DFT results

Mg3Zn3S2Te4 (#156) / DFT-PBEsol / frequency of the lowest Γ-point optical mode (negative values denote imaginary frequencies) 21.50 cm⁻¹
HfRhBi (F-43m) / DFT-PBEsol / volume 21.3 Å3/atom
magnesium ditantalate (#12) / SevenNet-0 (machine-learned potential) / Hill shear modulus 45.36 GPa / Hill Young's modulus EH 119.4 GPa / Poisson's ratio (Voigt–Reuss–Hill average) 0.316 / speed of sound (longitudinal, polycrystalline) 4.917 km s⁻¹ / S-wave velocity of the polycrystalline material 2.550 km s⁻¹ / Debye temperature from elastic constants 363.7 K
BaLaAu2Sn2 (#164) / DFT-r2SCAN / N(E) within ~0.2 eV of EF 0.589 states/eV per atom / polarization-averaged intraband plasma energy 2.932 eV / ωp (basal plane) 3.022 eV / free-carrier plasma energy in the c direction 2.744 eV / ⟨ρλ⟩ (orientational average) 24.95 10⁻¹⁶ Ω m² / (ρλ)_ab 25.69 10⁻¹⁶ Ω m²